First-principles data

DFT-PBEsol run on NiAl [Pm3̄m], large monolayer island on the Al-ended (100) surface, unreconstructed surface, 2D Wulff shape from step edges parallel to [010] and [011], T = 0 K (remark: the same calculation in r2SCAN+rVV10 missed its lab check; not converged with the slab's thickness or the k-mesh; sensitive to numerical error, as the lowest step costs so little) finished: ratio of maximum to minimum island width = 1.41, fraction of the island perimeter made up of steps along [010] = 100 %, fraction of the island perimeter made up of steps along [011] = 0.0 %
DFT-PBEsol run on Cu [Fm3̄m], large single-layer 2D island on the (111) terrace, unreconstructed surface, 2D Wulff shape, T = 0 K, steps included: close-packed A-type (square microfacet), close-packed B-type (triangular microfacet), open along [112̄] (remark: the same calculation in r2SCAN+rVV10 missed its lab check) finished: ratio of maximum to minimum island width = 1.15, A-step share of the island perimeter = 45 %, total B-step length normalized to the island perimeter = 53 %, fraction of the island perimeter made up of open steps along [112̄] = 2 %
r²SCAN+rVV10 on rescaled PBEsol geometries run on Ru [P6₃/mmc], large single-layer 2D island on the (101̄0) terrace, unreconstructed surface, 2D Wulff shape from step edges parallel to [1̄21̄0] and [0001], T = 0 K (remark: this method missed its lab check; run without spin, though a magnetic state lies lower) finished: ratio of maximum to minimum island width = 2.65, fraction of the island perimeter made up of steps along [1̄21̄0] = 71 %, fraction of the island perimeter made up of steps along [0001] = 29 %
DFT-PBEsol run on Ir [Fm3̄m], large single-layer 2D island on the (111) terrace, unreconstructed surface, 2D Wulff shape, T = 0 K, steps included: close-packed A-type (square microfacet), close-packed B-type (triangular microfacet), open along [112̄] (remark: the same calculation in r2SCAN+rVV10 missed its lab check) finished: ratio of maximum to minimum island width = 1.15, A-step share of the island perimeter = 41 %, total B-step length normalized to the island perimeter = 59 %, fraction of the island perimeter made up of open steps along [112̄] = 0.0 %